Within DFT (r2SCAN), a (100)-oriented surface of TiGeSi (C2/c, no. 15) (6.4 Å film) is found to have a work function φ of 4.31 eV. A (11-20)-oriented surface of SnSi4C3Ge2 (P3m1, no. 156) (5.2 Å film) was studied in PET-OMAD-S (machine-learned potential), where its surface energy γ equals 0.99 J/m². Within MS2, a (0001)-oriented surface of β-tungsten disilicide (6.6 Å film) is found to have a work function φ of 4.35 eV. Experimentally, WSi2 (I4/mmm) has a work function of 4.62 eV. A (100)-oriented surface of In2AlP2Sb (I4mm, no. 107) (7.4 Å film) was studied in rev-vdW-DF2, where its work function φ equals 5.07 eV. Within DFT (PBE), a (111)-oriented surface of antifluorite potassium sulfide (17.0 Å film) is found to have a calculated band gap of 2.21 eV. A (110)-oriented surface of zinc-blende gallium arsenide (6.1 Å film) was studied in GLLB-SC, where its calculated direct gap Eg,dir equals 1.672 eV. As measured, bulk GaAs (F-43m) has a band gap of 1.43 eV (bulk). Within DFT (PBEsol), Ge incorporated on the Al sublattice (Ge_Al) in scandium aluminate (R3c, no. 161) (1 in 8) is found to have a net spin magnetic moment per cell of 0.998 μB and a largest local magnetic moment (spin contribution) of 0.330 μB. A (001)-oriented surface of KNa2SbS4 (I-42m, no. 121) (3.9 Å film) was studied in HSE06@PBE, where its calculated band gap equals 3.54 eV.